Calculated properties

At the DFT-r2SCAN level, Mo_Sc at the Σ5 (310)[001] STGB in L1₂ Al3Sc (substituting on the most compressed Sc site, one solute atom per 1.06 nm²) (remark: not checked against measurements) shows a segregation energy from a substitutional site in bulk Al3Sc (negative if bound) of -0.21 eV.